PtGeBi (P213) by r²SCAN → volume-normalized absorption cross section of a small nanosphere in water (400–700 nm) 11 μm²/μm³, volume-normalized absorption cross section of a small nanosphere in water (700–1350 nm) 4.2 μm²/μm³
ScTa2Pt9 (P4/mmm) by r²SCAN → volume-normalized absorption cross section of a small nanosphere in water (400–700 nm) 6.5 μm²/μm³, volume-normalized absorption cross section of a small nanosphere in water (700–1350 nm) 2.4 μm²/μm³
SrCuAgSi2 (I-4m2) by r²SCAN → volume-normalized absorption cross section of a small nanosphere in water (400–700 nm) 19 μm²/μm³, volume-normalized absorption cross section of a small nanosphere in water (700–1350 nm) 11 μm²/μm³
Y2NiIrAl4 (Amm2) by r²SCAN → volume-normalized absorption cross section of a small nanosphere in water (400–700 nm) 18 μm²/μm³, volume-normalized absorption cross section of a small nanosphere in water (700–1350 nm) 5.7 μm²/μm³
YPd4Au8 (I4/mmm) by r²SCAN → volume-normalized absorption cross section of a small nanosphere in water (400–700 nm) 19 μm²/μm³, volume-normalized absorption cross section of a small nanosphere in water (700–1350 nm) 5.6 μm²/μm³
Sr2PtAg (Amm2) by r²SCAN → volume-normalized absorption cross section of a small nanosphere in water (400–700 nm) 23 μm²/μm³, volume-normalized absorption cross section of a small nanosphere in water (700–1350 nm) 9.3 μm²/μm³
Ni7ZnSb2As2 (I4/mmm) by r²SCAN → volume-normalized absorption cross section of a small nanosphere in water (400–700 nm) 17 μm²/μm³, volume-normalized absorption cross section of a small nanosphere in water (700–1350 nm) 3.5 μm²/μm³
ThCoGe (Cmcm) by r²SCAN → volume-normalized absorption cross section of a small nanosphere in water (400–700 nm) 16 μm²/μm³, volume-normalized absorption cross section of a small nanosphere in water (700–1350 nm) 6.0 μm²/μm³
MgAu2In2 (Pmmn) by r²SCAN → volume-normalized absorption cross section of a small nanosphere in water (400–700 nm) 14 μm²/μm³, volume-normalized absorption cross section of a small nanosphere in water (700–1350 nm) 3.6 μm²/μm³
Ba4AgAuI2 (P2/m) by r2SCAN+rVV10 → volume-normalized absorption cross section of a small nanosphere in water (400–700 nm) 22 μm²/μm³, volume-normalized absorption cross section of a small nanosphere in water (700–1350 nm) 22 μm²/μm³
Zr2AgAl (I4/mmm) by r²SCAN → volume-normalized absorption cross section of a small nanosphere in water (400–700 nm) 17 μm²/μm³, volume-normalized absorption cross section of a small nanosphere in water (700–1350 nm) 7.1 μm²/μm³
Sc4Rh3Ag (P4/mmm) by r²SCAN → volume-normalized absorption cross section of a small nanosphere in water (400–700 nm) 24 μm²/μm³, volume-normalized absorption cross section of a small nanosphere in water (700–1350 nm) 6.0 μm²/μm³